Calculated properties

Task: estimate the HSE06+D3(BJ) result for VZr2Se5S (Cm, monoclinic).
Answer: average volume per atom 22 A^3/atom